Calculated properties

We ran r²SCAN on an In atom (neighbours O at 2.11, 2.14, 2.23, 2.24, 2.28 and 2.35 Å; nearest metal Ga at 3.03 Å; 5.74 Å from the defect) at an O vacancy with one H 2.5 Å away (charge 0; as H on metal; the missing O was bonded to 2 In and 2 Zn; the metals nearest to the vacant site are In at 2.3 Å, Zn at 2.4 Å, Zn at 2.4 Å, In at 2.8 Å and Zn at 2.9 Å) in amorphous-phase InGaZnO4 (remark: not checked against measurements; a learned potential made the glass; it may ionize in a larger cell; this method's Ga and In couplings were 30 to 70% too small in two measured radicals; the isotropic part lacks core polarization; this form is never the stable one in HSE06) and found that its isotropic ¹¹⁵In hyperfine coupling is 246 MHz, its principal ¹¹⁵In hyperfine value (smallest in size) is 242 MHz, its principal ¹¹⁵In hyperfine value (middle in size) is 242 MHz and its principal ¹¹⁵In hyperfine value (largest in size) is 254 MHz.